compound & symmetry & system & functional & bulk modulus K [GPa] & expt. \\
\hline
CrFeB & Fmmm, no. 69 & - & PET-OMat-S (machine-learned potential) & 223 & - \\
Sn$_{2}$As$_{2}$O$_{7}$ & P2$_{1}$/c, no. 14 & - & MACE-MPA-0 (machine-learned potential) & 19 & - \\
cubic RbPbBr$_{3}$ & Pm-3m, no. 221 & - & DFT (PBEsol) & 22 & - \\
WIr3O8 & Cmmm & - & MACE-MPA-0 (machine-learned potential) & 248 & - \\
diamond-cubic Ge & Fd-3m & - & r2SCAN meta-GGA & 73 & bulk modulus 75 GPa (diamond, 300 K) \\
Cd3ZnSSe3 & R3m & - & Stillinger-Weber (force field) & 59 & - \\
K4Br3Cl & Im-3m & - & r²SCAN+D4 & 20 & - \\
BiIn$_{2}$GaO$_{6}$ & R3, no. 146 & - & DFT (PBE) & 131 & - \\
rock-salt YN & Fm-3m & - & r²SCAN+rVV10 & 173 & - \\
Co$_{2}$PtNi & Cmmm, no. 65 & - & EAM (force field) & 195 & - \\
RuAsN & Pmn2$_{1}$, no. 31 & - & PET-OMat-S (machine-learned potential) & 207 & - \\
Cd$_{2}$ZnO$_{3}$ & Imm2, no. 44 & - & SevenNet-0+D3(BJ) (machine-learned potential) & 111 & - \\
TiAg & Pm-3m, no. 221 & on the lattice of LuAg & MACE-MPA-0 (machine-learned potential) & 21 & - \\
ordered Sc$_{0.5}$Al$_{0.5}$N & P4/mmm, no. 123 & - & DFT (PBEsol) & 227 & - \\
RuNi2Cu & P-6m2 & - & PET-OMat-S (machine-learned potential) & 194 & - \\
Ga2AlP2Sb & P3m1 & on the lattice of Ga2AlAs2Sb & r2SCAN meta-GGA & 52 & - \\
FePtPd$_{6}$ & P4/mmm, no. 123 & - & EAM (force field) & 201 & - \\
Li$_{4}$AsH & I4$_{1}$/a, no. 88 & - & WC & 29 & - \\
MgGa2Sb2 & R-3m & - & MACE-MPA-0 (machine-learned potential) & 40 & - \\
cubic perovskite CsSnCl$_{3}$ & - & - & DFT (PBEsol) & 26 & - \\
cubic BaZrO$_{3}$ & Pm-3m, no. 221 & - & DFT (PBE) & 149 & - \\
Na2PdC2 & P-3m1 & - & PET-OMat-S+D3(BJ) (machine-learned potential) & 48 & - \\
Al3Ag & Pm-3m & on the lattice of Pt3Ag & MACE-MPA-0 (machine-learned potential) & 108 & - \\
2H-WSe$_{2}$ & - & - & rev-vdW-DF2 & 50 & bulk modulus 72 GPa \\
CsLiWO$_{4}$ & F-43m, no. 216 & - & DFT (PBE) & 32 & - \\
RbNbF$_{3}$ & Pm-3m, no. 221 & - & MACE-MPA-0 (machine-learned potential) & 70 & - \\
Cs$_{2}$NiF$_{6}$ & Fm-3m, no. 225 & - & CHGNet 0.3.0 (machine-learned potential) & 16 & - \\
CaMg2As2 & P-3m1 & - & r2SCAN meta-GGA & 55 & - \\
L12 NiPt$_{3}$ & Pm-3m, no. 221 & - & DFT (PBE) & 253 & - \\
LiW$_{3}$S$_{6}$ & P-3m1, no. 164 & - & GFN1-xTB (tight binding) & 73 & - \\
NbNi4Sn & F-43m & - & PET-OMat-S (machine-learned potential) & 178 & - \\
NiSe & F-43m, no. 216 & - & PET-OMat-S (machine-learned potential) & 86 & - \\